Computed values

Q: What does HSE give for HfTiO4 [P2/c]?
A: The calculated bandgap is 4.3 eV.
In the lab, HfTiO4 (orthorhombic, Pbcn) shows an optical gap of 3.42 eV (nanostructure, nanocrystalline sputtered film, allowed indirect transition, optical transmission).

Task: estimate the GGA-PBE result for wurtzite aluminum nitride [P6_3mc, #186].
Answer: calculated bandgap 4.4 eV
Experimentally, AlN (P63mc) has a band gap of 6.2 eV (adamantine, 300 K).